Simulation summary

compound  symmetry  method  result
orthorhombic Au2BaSe4Sn  C222_1  r2SCAN+rVV10 shifted to the HSE06 gap  refractive index at long wavelengths 2.87; electronic permittivity 8.24; refractive index at 589 nm 3.45; birefringence at long wavelengths 0.318; birefringence at 589 nm 0.420; onset of direct absorption at 1 per μm 1.48 eV
hexagonal Al2Sc  P6_3/mmc  r²SCAN  states at the Fermi level 0.51 per eV per atom
YAuO3  P21/m  r²SCAN  elastic constant (C46) 5.4 GPa
orthorhombic GaSe3Sn  Cmc2_1  r2SCAN+rVV10  interband ε2 (0.5 eV) 2.7; interband ε2 (0.75 eV) 4.4; interband ε2 (1 eV) 3.9; interband ε2 (1.25 eV) 0.45; interband ε2 (1.5 eV) 0.41; interband ε2 (2 eV) 5.9
tetragonal CuPdSb2Sr  P4/nmm  r²SCAN  mean Bader charge (Sr) 1.44 e; mean Bader charge (Pd) -0.75 e; mean Bader charge (Cu) -0.08 e; mean Bader charge (Sb) -0.30 e
monoclinic Br6K2Ru  C2/m  r2SCAN+rVV10  electron density of states mass 7.8 m_e; effective density of conduction states at 300 K 5.5e+20 per cm³; distance to the next conduction band of its spin 0.00 eV; hole mass 5.5 m_e; hole density of states mass 6.7 m_e; effective density of valence states at 300 K 4.4e+20 per cm³
orthorhombic AsCd  Pbca  r²SCAN  field gradient Vzz (Cd) 11.2 ×10²¹ V/m²; field gradient's asymmetry (Cd) 0.89; field gradient Vzz (As) 15.6 ×10²¹ V/m²; field gradient's asymmetry (As) 0.16; quadrupole coupling size (As) 117 MHz; highest NQR line (As) 58.7 MHz
tetragonal Ga2GeLaPt  I4mm  r²SCAN  bulk modulus 97 GPa
monoclinic Cs3O3SeV  P2_1/m  r2SCAN+rVV10  electrons per atom (filled shells, Cs 5p) 5.9; band centre from the valence band top (filled shells, Cs 5p) -7.51 eV; electrons per atom (filled shells, V 3d) 3.1; band centre from the valence band top (filled shells, V 3d) -3.10 eV; electrons per atom (filled shells, O 2p) 4.9; band centre from the valence band top (filled shells, O 2p) -2.39 eV
monoclinic K2SbTe4Y  P2/m  r2SCAN+rVV10  formation energy -1.14 eV/atom
triclinic C10H10Br2N2O3  P-1  r2SCAN+rVV10  elastic constant (C45) 2.2 GPa; elastic constant (C46) -1.7 GPa; elastic constant (C56) 0.4 GPa
monoclinic C8H8ClNO2  P2_1  r2SCAN+rVV10  electron mass (along a) 2.2 m_e; electron mass (along b) 11 m_e
hexagonal Ga5InSr5  P-6m2  r²SCAN  mean Bader basin volume (Sr) 22.3 Å³; mean Bader basin volume (In) 60.7 Å³; mean Bader basin volume (Ga) 27.2 Å³
orthorhombic Ag6Ca5Y  Cmmm  r²SCAN  interband ε2 (3 eV) 4.2; interband ε2 (5 eV) 3.0
Ta5W4  I4/mmm  r²SCAN  volume 17.0 Å³/atom
orthorhombic Ga3La2Pd5  Ibam  r²SCAN  unscreened plasma energy of free electrons 3.14 eV; least unscreened plasma energy over polarisations 2.55 eV; lowest plasmon 12.01 eV; plasmonic quality −ε1/ε2 at 633 nm 0.27; sunlight absorbed by an opaque piece 39 %; daylight through a 10 nm film 30 %